At the rev-vdW-DF2 level, Ba substituting for Sr in SrMgInAl2 in Imm2 (1 in 9) shows a near-Fermi-level density of states (DOS, window half-width ≈ 0.4 eV) of 0.290 states/eV per atom.

At the DD-RSH-CAM level, a neutral Hf vacancy (site 2 of 2) in Hf3ZrO8 in C2/m, no. 12 (36-atom host supercell) (remark: doubtful) shows a theoretical widest band gap in the vicinity of the Fermi level of 4.089 eV.

According to SevenNet-l3i5 (machine-learned potential), the (100) face of K2NaNbO4 in I-4, no. 82 (film 5.7 angstroms in thickness) has an E_surf of 0.2 J/m².

At the r2SCAN+D3(BJ) level, a neutral F vacancy in alpha-cristobalite BeF2 in P41212 (48-atom cell, Be-rich) (remark: doubtful: it includes the strain energy of another functional's geometry) shows a formation enthalpy of 2.2 eV.